Simulation summary

Calculations on the Li_Na defect (site 2 of 3) in Na2PdO3 [C2/m] (site fraction 1/12) with r²SCAN yield a substitution energy E_sub of -0.83 eV.

With r2SCAN+SOC, we obtain for Au substituting for Ag (next to 8 Ag and 4 Al) in Ag3Al [C2/c] (1 in 24) a N(E) within ~0.4 eV of EF of 0.271 states/eV per atom.

Calculations on a neutral Zr-on-Cu antisite in ZrNi4Cu [F-43m] (24-atom cell) with r²SCAN yield a mean outward relaxation of the nearest neighbours around the defect of 0.029 Å and a max. displacement of host atoms of 0.138 Å.

With PET-MAD-S 1.6 (machine-learned potential), we obtain for RaFAt [P4/nmm] a lowest zone-centre optic mode frequency (negative when imaginary) of 41.42 cm-1.

With GAM, we obtain for the (010) surface of CdZn3S4 [Cm] (3.9 Å film) an electron affinity χ of 3.30 eV.

With LDA, we obtain for YAsS (010) [Pnma] (slab thickness = 9.4 Å) (remark: doubtful: it includes the strain energy of another functional's geometry) a surface energy per unit area of 1.50 J/m^2.

Calculations on the (110) surface of HfPdCuGa [F-43m] (6.6 Å film) with r²SCAN yield an average nearest-neighbor distance ⟨dNN⟩ of 2.647 Å, a film thickness (nucleus to nucleus) of 4.580 Å and a separation of the closest pair of atoms of 2.620 Å.

Calculations on the Ag_Sb defect in Hf4SbAs2P [P-6m2] (site fraction 1/4) with OFR2 yield a N(E) within ~0.4 eV of EF of 0.382 states/eV per atom.